First-principles data

An O atom (bonded to 1 In, 1 Ga and 1 Zn; 2.91 Å from the defect) at an O vacancy (charge +2; the missing O was bonded to 1 In, 1 Ga and 2 Zn; nearest metals Zn at 2.1 Å, Zn at 2.3 Å, In at 2.5 Å, Zn at 3.0 Å and Ga at 3.1 Å) in a-InGaZnO4 cooled at a rate of 3 × 10¹² K/s was studied in r²SCAN (remark: not checked against measurements; a learned potential made the glass; includes a lasting rearrangement of the glass; without the cell's charged background, about 0.2 eV higher per unit of positive charge; with the core hole its sign may differ), where its initial-state O 1s binding-energy shift (relative to its element's mean in the defect-free film) equals 0.34 eV and its initial-state O 1s binding-energy shift (relative to the same atom without the defect) equals 0.01 eV.

Within HSE, polar orthorhombic (Pca21) Hf0.5Zr0.5O2 with Y on 12.5% of the cation sites and W on 6.25% of the cation sites (stress-free, one quasi-random Hf13Zr13Y4W2O64 cell) (remark: not checked against measurements) is found to have a mean optical permittivity of 4.53.

A substitutional Tc dopant (Tc_{C}) in cubic diamond (C) (in its lowest form at each charge) was studied in HSE, where its transition level above valence band (+1/0) equals 1.19 eV, its pressure coefficient of the transition level's height above the valence band (+1/0) equals -1 meV/GPa and its pressure coefficient of the transition level's depth below the conduction band (+1/0) equals 6 meV/GPa.

Within r²SCAN, Sb-doped ZnO (P63mc, 1.39% of Zn sites substituted, 5.9×10²⁰ cm⁻³) (periodic array of neutral dopants, at the undoped r2SCAN lattice, site symmetry 3m, no spin-orbit coupling) (remark: the same calculation in HSE06 missed its lab check; another form is close in energy, and other methods may prefer it) is found to have a rise of the absorption edge (undoped host with as many electrons in rigid bands) of 0.956 eV, an optical effective mass (undoped host with as many electrons in rigid bands) of 0.395 m_e and a unscreened plasma energy (undoped host with as many electrons in rigid bands) of 1.43 eV.

Within ωB97M-V//ωB97X-D3(BJ), the dissociative attachment process e + SOF3 → O⁻ + SF3 in the gas phase (remark: not checked against measurements) is found to have a thermochemical threshold energy at 0 K of 2.50 eV.

Within PBEsol ΔSCF on r²SCAN+rVV10 geometries, a C atom (in C11H24N3Zr, which has no bond to the surface; bonded to 3 H and N; C-N 1.45 Å; one of 5 alike) of reacted ZrCp(NMe2)3 (turned into C11H24N3Zr (with H from the slab, with no bond to the surface)) on Ru(0001), with a full layer of H in fcc hollows (coverage 0.99 per nm²) (remark: not checked against measurements; other products may be lower; the hole is probably overscreened in this small cell; a charge-transfer final state, so the main line may lie higher) is found to have a core-level C 1s binding-energy shift (relative to C bonded to 3 H and N in gaseous ZrCp(NMe2)3, after adding the adsorbate-free surface's work function) of 0.66 eV.

Within RPBE on rescaled r²SCAN geometries, one C atom captured by the Al monovacancy in cubic Al3Sc in #221 (C next to 3 Al and 2 Sc) (remark: not checked against measurements) is found to have a binding energy of interstitial C to the vacancy (positive if they attract, without zero-point energy) of 0.11 eV and a binding energy of interstitial C to the vacancy (positive if they attract, with zero-point energy from r2SCAN) of 0.11 eV.

the splitting of a free SiF3(OH) molecule into neutral SiF2(OH) and F fragments was studied in CCSD(T)//ωB97X-D3(BJ) (remark: not checked against measurements), where its bond dissociation energy at 0 K equals 7.10 eV.

H2O adsorbed on Co(0001) was studied in rev-vdW-DF2 (remark: this method missed its lab check), where its adsorption energy (negative if bound) equals -0.44 eV.

the gas-phase ion-pair formation e⁻ + Si(NHSiMe3) → Si⁻ + NHSiMe3⁺ (rearranged) + e⁻ was studied in PBE0-D3(BJ)//ωB97X-D3(BJ) (remark: not checked against measurements), where its thermochemical threshold energy at 0 K equals 8.74 eV.

Within r²SCAN, N at an interstitial site (N_{i}) in orthorhombic TiSi2 in #70 (with a the shortest axis and c the longest) is found to have a relaxation volume (192-site supercell) of 10.0 Å³, a distance from the defect atom to the nearest Si atom of 1.74 Å and a Bader charge of the N defect atom of -2.22 e.

the reaction SiHBr3* → SiHBr2* + Br* on Si-terminated hexagonal MoSi2(10-11) was studied in optB88-vdW//rev-vdW-DF2 (remark: not checked against measurements; the surface itself rearranges), where its reaction energy (each species adsorbed separately) equals -0.93 eV.

Within r²SCAN+rVV10//rev-vdW-DF2, CH3O adsorbed on Ni-terminated δ-Ni2Si(100) (axes b < a < c) (remark: the same calculation in rev-vdW-DF2 missed its lab check) is found to have a formation energy (against CH4(g), H2O(g) and H2(g)) of 0.31 eV.

the gas-phase dissociation InCp⁻ (rearranged) → In + Cp⁻ was studied in ωB97M-V//ωB97X-D3(BJ) (remark: not checked against measurements; more diffuse functions might bind the anion more; the ion is at best metastable), where its dissociation energy at 0 K equals 1.13 eV.

Within r²SCAN-D4/SMD//B3LYP-D4 with 12 explicit outer waters, the reaction of [Ag(H2O)4]⁺ with C3H3N2⁻ in water yielding dissolved [Ag(C3H4N2)(OH)] plus 3 H2O (ligand, in any protonation state: imidazole) (remark: the same calculation in ωB97M-V/SMD missed its lab check; the method's mean absolute error on like measurements is 1.9 log units) is found to have a log10 of the binding constant at 25 °C of 8.5.

An In atom (neighbours O at 2.10, 2.16, 2.18, 2.25 and 2.61 Å; H at 1.91 Å; nearest metal In at 3.11 Å; 1.91 Å from the defect) at an O vacancy holding one H (charge +1; as H on metal; the missing O was bonded to 3 In; nearest metals In at 2.1 Å, In at 2.3 Å, In at 2.5 Å, In at 3.1 Å and In at 3.2 Å) in a-InZnO (In:Zn = 5:1) was studied in HSE06 ΔSCF on r²SCAN geometries (remark: not checked against measurements; a learned potential made the glass; without the cell's charged background, about 0.2 eV higher per unit of positive charge), where its core-level In 3d binding-energy shift (relative to its element's mean in the defect-free film) equals 0.37 eV.

the dissociation of adsorbed CCH2CHC into adsorbed CCHCHC and H on Rh(211) was studied in r²SCAN+rVV10//rev-vdW-DF2 (remark: the same calculation in rev-vdW-DF2 missed its lab check; the slab's lower magnetic state isn't used), where its activation barrier from the adsorbed reactant equals 0.62 eV.

the second transition state in the aqueous cleavage of the Zn-O bond of Zn(OH)(H2O)2-OGa(OH)2(H2O) (a cluster model of an oxide of In, Ga, Zn or Sn, such as IGZO or ITO) by HF (3 further explicit waters, etchant at 1 mol/L, a path on which the metal first binds the new group; at this point: Zn-O breaks) was studied in B3LYP-D4/C-PCM, where its Zn-O distance (bond to the leaving group) equals 2.647 Å and its magnitude of the imaginary frequency equals 113 cm-1.

Within GGA-PBEsol, zirconium-doped wurtzite AlN (6.25% of the cation sites) with 2.08% compensating cation vacancies ((0001) film at +2% biaxial strain, one quasi-random Al44Zr3N48 cell, single domain) (remark: not checked against measurements) is found to have an elastic constant C11 of 315 GPa, an elastic constant C12 of 116 GPa, an elastic constant C13 of 110 GPa, an elastic constant C33 of 237 GPa and an elastic constant C44 of 113 GPa.

Within r²SCAN, w-Al0.75Sc0.25N:La with La at 8.33% of cation sites ((0001) film at -3% biaxial strain, one quasi-random Al32Sc12La4N48 cell) (remark: not checked against measurements) is found to have a lattice constant a of 3.197 Å and a lattice constant c of 5.253 Å.

Migration of the N interstitial in cubic Mo in #229 (under 1 bar of N2, as if the solution stayed dilute and no compound formed) was studied in PBEsol + harmonic transition-state theory on rescaled r²SCAN geometries and vibrations (remark: the same calculation in r2SCAN missed its lab check on diffusivities), where its log10 of the permeability in atoms/(m s) (100 °C) equals 2.3, its log10 of the permeability in atoms/(m s) (400 °C) equals 9.3 and its log10 of the permeability in atoms/(m s) (800 °C) equals 12.6.

Within r²SCAN+rVV10, the etch step (*C)3Si(OH) + HF(g) → (*C)2SiF(OH) + *CH (HF breaking the Si-C back bond) on 4H-SiC(0001) surface with each topmost Si atom capped by one OH (0.98 nm² cell) (remark: on the hexagonally stacked one of this polytype's two terraces) is found to have a length of the new Si-F bond in the product of 1.60 Å and a length of the new C-H bond in the product of 1.08 Å.

Within r²SCAN+rVV10, N2O adsorbed on α-cristobalite SiO2(101) with 4.9 single silanols per nm² (coverage 0.61 per nm², intact) is found to have a deformation energy of the surface of 0.06 eV, a deformation energy of the adsorbate of 0.00 eV, an interaction energy of the deformed adsorbate and surface of -0.34 eV, a nonlocal dispersion term of the adsorption energy of -0.13 eV, a zero-point energy change on adsorption of 0.02 eV and a highest harmonic wavenumber of the adsorbate of 2360 cm-1.

CH2NH adsorbed on Si-terminated HfSi(210) (axes b < c < a) was studied in optB88-vdW//rev-vdW-DF2 (remark: the same calculation in rev-vdW-DF2 missed its lab check on binding energies), where its harmonic free energy of adsorption at 10 Pa (200 °C) equals -0.51 eV, its harmonic free energy of adsorption at 10 Pa (300 °C) equals -0.24 eV and its harmonic free energy of adsorption at 10 Pa (400 °C) equals 0.03 eV.